Computed values

LuF3 (P-3m1), (11-20) surface, 5.8 Å film / r2SCAN / surface energy: 0.65 J/m2